Calculated properties

| formula | space group | theory | ΔHf [eV atom⁻¹] |
|---|---|---|---|
| MnAu2Ag6 | C2/m | r²SCAN | -0.1 |